| Compound | Symmetry | Theory | Bulk modulus [GPa] |
|---|---|---|---|
| ZrCu2Al2 | P4/nmm | r²SCAN | 128 |
| Ti2VTe4 | C2/m | r2SCAN+rVV10 | 57 |